Simulation summary

IrSi2 (space group Fm-3m), (111) surface, 13.1 Å film
functional: DFT (LDA)
remark: doubtful: it includes the strain energy of another functional's geometry
surface energy: 1.3 J/m2